Simulation summary

At the HISS level, CoAl5(11-20) surface [No. 164] (8.4 Å thick layer) (remark: doubtful) shows a work function of 3.92 eV. According to HISS, InGa2Al2Sb5(010) surface [No. 8] (6.6 Å thick layer) has an electron affinity of 4.58 eV. At the HSEsol level, CaAgBi(10-10) surface [No. 186] (8.3 Å thick layer) shows a computed band gap of 0.41 eV. According to HSEsol, TlCuTiTe3(010) surface [No. 11] (3.9 Å thick layer) (remark: doubtful: this k-mesh is coarse for a metal) has an ionization energy of 5.86 eV. According to SCAN+rVV10, the (111) surface of CoPt3 [Pm-3m] (6.6 Å film) has a work function of 5.50 eV. According to PET-OMat-S (machine-learned potential), N(P)^{0} in Ga4NPAs2 [No. 115] (vs. pure elements, 32 atoms/cell) has a defect formation energy of 0.84 eV. At the rVV10 level, In(Se)^{0} (site 7 of 8) in In7GaSe8 [No. 156] (cell size N_atoms = 48) (remark: doubtful) shows a net spin moment of the cell of 0.327 μB and a largest spin moment on one atom of 0.038 μB. At the HSEsol level, a (110) film of BaPdS2 (about 11 Å thick, with Sr for the outermost Ba) shows an electron affinity of 3.09 eV.